Simulation summary

Ba₂PdCu₃Sn₄ [P-4m2] by r2SCAN → real part of the dielectric constant at a wavelength of 633 nm -7.8, imaginary part of the dielectric function at 633 nm 10
Ni3Si [Pmmn] by r2SCAN → real part of the dielectric constant at a wavelength of 633 nm -6.3, imaginary part of the dielectric function at 633 nm 18
Sr₂AgAu₃ [Cm] by r2SCAN → real part of the dielectric constant at a wavelength of 633 nm 1.8, imaginary part of the dielectric function at 633 nm 15
YZrTe₄ [P2/m] by r2SCAN+rVV10 → real part of the dielectric constant at a wavelength of 633 nm 4.8, imaginary part of the dielectric function at 633 nm 12
MgCo3Si7 [R-3c] by r2SCAN → real part of the dielectric constant at a wavelength of 633 nm 18, imaginary part of the dielectric function at 633 nm 21
Nb₄AuGaC₂ [P-6m2] by r2SCAN → real part of the dielectric constant at a wavelength of 633 nm -0.48, imaginary part of the dielectric function at 633 nm 21
Zr₂Ni₃Si₅ [Ibam] by r2SCAN → real part of the dielectric constant at a wavelength of 633 nm 3.2, imaginary part of the dielectric function at 633 nm 22
TiCo6P4 [P-6m2] by r2SCAN → real part of the dielectric constant at a wavelength of 633 nm 11, imaginary part of the dielectric function at 633 nm 27